{"compound": "hafnium copper silicide Hf3Cu4Si2", "space_group": "P-62m, hexagonal", "system": "(10-10) surface plane", "method": "DFT (PBEsol)", "E_surf [J/m^2]": 2.37}